La2Pd3AgP4 (C222), Cu substituting for Pd (4-fold site), 1 in 9 by vdW-DF2 → density of states within about 0.4 eV of the Fermi level 0.401 states/eV per atom
YCu2Al3 (P6/mmm), Zn substituting for Al, 1 in 18 by r2SCAN+SOC → density of states within about 0.4 eV of the Fermi level 0.243 states/eV per atom
VNi14Ge (vanadium nickel germanide) (P4/mmm) by r2SCAN+rVV10 (remark: doubtful) → density of states within about 0.4 eV of the Fermi level 0.999 states/eV per atom, spin polarisation near the Fermi level -61.93 %, largest spin moment on one atom 0.909 μB
AgCu2I4 (silver copper iodide) (P-42m), point defect Vac(I)^×, 28-atom simulation cell by DFT (PBEsol) → density of states within about 0.4 eV of the Fermi level 0.635 states/eV per atom
awaruite (FeNi3) by DFT (PBEsol) → density of states within about 0.4 eV of the Fermi level 0.863 states/eV per atom, spin polarisation near the Fermi level -59.82 %, largest spin moment on one atom 2.870 μB [expt.: ordered moment 3.1 μB (single crystal, for Fe, 300 K, atomically ordered, neutron scattering)]
MgAg6Al intermetallic (P4/mmm), point defect Ag(Al)^×, 32-atom simulation cell by HSE06 hybrid DFT → density of states within about 0.4 eV of the Fermi level 0.244 states/eV per atom
Sr6Ru3O14 (strontium ruthenium oxide) (P3), point defect Ir(Ru) (site 2 of 3), site fraction 1/6 by r2SCAN+D3(BJ) (remark: not the ground state) → density of states within about 0.4 eV of the Fermi level 0.240 states/eV per atom, spin polarisation near the Fermi level -66.22 %, net spin moment of the cell 10.99 μB, largest spin moment on one atom 1.734 μB
PtPdSn4 (P4/mmm) by DFT (PBEsol) → density of states within about 0.4 eV of the Fermi level 0.385 states/eV per atom
CaPd2NiGa4 intermetallic (R-3m), point defect Cu(Pd), site fraction 1/8 by HSE06 hybrid DFT → density of states within about 0.4 eV of the Fermi level 0.305 states/eV per atom
Ca2IrSi (calcium iridium silicide) (R3m), point defect Vac(Si)^×, 28-atom simulation cell by HISS → density of states within about 0.4 eV of the Fermi level 0.507 states/eV per atom
PtAg5 intermetallic (P4/mmm), point defect Vac(Ag)^× (site 3 of 3), 24-atom simulation cell by r2SCAN+D3(BJ)-ATM → density of states within about 0.4 eV of the Fermi level 0.355 states/eV per atom
IrO2 (iridium oxide) (Pa-3) by r2SCAN meta-GGA → density of states within about 0.4 eV of the Fermi level 0.612 states/eV per atom
Ag2F5 (silver fluoride) (P-1), point defect Hg(Ag) (site 3 of 4), site fraction 1/8 by DFT-LDA → density of states within about 0.4 eV of the Fermi level 0.279 states/eV per atom
ZrNi2Si2 (I4/mmm), Ge substituting for Ni, 1 in 10 by DFT (PBEsol) → density of states within about 0.4 eV of the Fermi level 0.451 states/eV per atom
Zr5Ga2C3 (zirconium gallium carbide) (C2/m), point defect Ta(Zr) (site 1 of 3), site fraction 1/15 by r2SCAN meta-GGA → density of states within about 0.4 eV of the Fermi level 0.292 states/eV per atom
MgIr4Zn2Ga intermetallic (P4/mmm), point defect Si(Ga), site fraction 1/4 by DFT (PBEsol) → density of states within about 0.4 eV of the Fermi level 0.520 states/eV per atom